First-principles data

Compound & Case & Functional & Remark & Result \\
\hline
V_O with added F near the a-HfO$_{2}$/a-SiO$_{2}$ interface & in the amorphous SiO$_{2}$, 0.8 Å away from interface 1 & r²SCAN & one site in one model; a nearby site is lower; a lower state of another sort isn't counted; not checked against measurements & binding energy of F relative to a free F atom (positive if bound), Fermi level at the VBM of amorphous HfO$_{2}$ 4.90 eV \\
F-terminated monoclinic HfO$_{2}$(001) (7.6 bridging F/nm²) & surface Hf atom (bonded to 4 O and 2 F, and to O of the adsorbate; 1.1 Å below the adsorbate-free surface's top heavy atom) beside intact adsorbed N2O, 0.95 nm⁻² coverage & PBEsol ΔSCF on r²SCAN+rVV10 geometries & its lab check passed, but had no case like this; one of several forms of this termination; the surface is metastable, as it has a lower form; less sure for a transition metal in a compound & Hf 4f7/2 relative binding energy (substrate line set to zero) 0.20 eV \\
borosilicate glass with four B to 15 Si (modelled as Si30B8O72) & reaction Si-O + HCl → Si-Cl + H-O of one molecule with one Si-O bond, at one 1.62 Å bond picked for a low transition state, with the attacked Si bonded to 4 O, and the leaving O to 2 Si at an angle of 127° to the bond, before the molecule comes & r²SCAN+rVV10 & the glass is a bond-switching model & Bader charge on Si at the site of attack 3.26 e; Bader charge on the leaving O atom -1.62 e \\
Pca2₁ Hf$_{0.5}$Zr$_{0.5}$O$_{2}$ with 12.5% Pr on cation sites, compensated by vacancies on 3.12% of O sites & fully relaxed, single Hf$_{14}$Zr$_{14}$Pr$_{4}$O$_{62}$ SQS & r²SCAN+rVV10 & - & effective coordination number of oxygen 3.3; average bond length l$_{av}$ of O 2.147 Å \\
rutile SnO$_{2}$ & Ga replacing Sn complexed with H at an interstitial site, charge 0, Cs symmetry, local vibrational mode: the highest of 4, mainly a stretch of O-H & PBEsol at r²SCAN's lattice & - & harmonic vibrational frequency 3183 cm^-1 \\
Pca2₁ Hf$_{0.5}$Zr$_{0.5}$O$_{2}$ with 12.5% Y on cation sites, compensated by vacancies on 3.12% of O sites & +2% biaxially strained (111) film, disorder represented by a single Hf$_{14}$Zr$_{14}$Y$_{4}$O$_{62}$ SQS, concerted polarization flip via Pbcm as the oxygens pass between cations from one side of their plane to the other & HSE06 on r²SCAN+rVV10 geometries & not checked against measurements; the polar phase is strongly distorted & ΔE$_{sw}$ (switching barrier) 207.6 meV per formula unit \\
amorphous In-Ga-Zn oxide (In:Ga:Zn = 3:2:1) & O atom (neighbours Ga at 1.86 Å (which has 4 O), In at 2.14 Å (5 O), In at 2.17 Å (5 O); 2.06 Å from the defect) at an O vacancy (charge +2; the missing O was bonded to 3 In; nearest metals In at 2.0 Å, In at 2.3 Å, In at 2.4 Å, Ga at 3.1 Å and Ga at 3.4 Å) & r²SCAN with a full core hole & such values missed their lab check; a learned potential made the glass & change in oxygen K-edge X-ray absorption onset energy from that of the same atom without the defect -0.22 eV; defect-induced shift of the same atom's O K-edge absorption centroid 0.13 eV \\
Mg-on-Ga substitutional defect near the amorphous SiO$_{2}$/amorphous InGaZnO$_{4}$ heterointerface & in the amorphous InGaZnO$_{4}$, 2.7 Å away from interface 1 & r²SCAN & one site in one model; shallow levels aren't counted & energetically favored charge state with the Fermi level at the top of the valence band of amorphous InGaZnO$_{4}$ 1 e; q at E$_{F}$ = E$_{CBM}$ of amorphous InGaZnO$_{4}$ -1 e \\
Zn atom inserted into amorphous GeO$_{2}$ & total charge +2, E$_{F}$ halfway between the band edges, sample mean over cells with the metal at each cell's lowest-energy site & DD-PBE0 on r²SCAN geometries & not checked against measurements; a learned potential made the glass & solution energy referenced to the isolated Zn atom -3.04 eV \\
gaseous NbCl4(NEtMe) & name: tetrachloro(ethylmethylamido)niobium & ωB97M-V//ωB97X-D3(BJ) & - & E(anion//anion) − E(anion//neutral) -0.36 eV \\
non-crystalline In-Zn oxide of metal composition In:Zn = 2:1 & O atom (bonded to 4 In; 3.29 Å from the defect) at an O vacancy holding two H (charge +2; as one H on metal and a hydroxyl; the missing O was bonded to 2 In and 2 Zn; nearest metals Zn at 2.2 Å, In at 2.2 Å, Zn at 2.3 Å, In at 2.6 Å and In at 2.9 Å) & r²SCAN & not checked against measurements; a learned potential made the glass; includes a lasting rearrangement of the glass; without the cell's charged background, about 0.2 eV higher per unit of positive charge; with the core hole its sign may differ & initial-state O 1s core-level binding energy shift relative to the O average in the defect-free film -0.25 eV; initial-state O 1s core-level binding energy shift relative to the same atom in the defect-free structure -0.03 eV \\
Ge at the (11-24)[1-100] symmetric tilt grain boundary in hcp Ru & substituting for Ru 1.2 Å from the boundary plane, one solute atom per 0.65 nm² & r²SCAN & this method missed its lab check & segregation energy ΔE$_{seg}$ from a bulk Ru substitutional site (negative if bound) -1.04 eV \\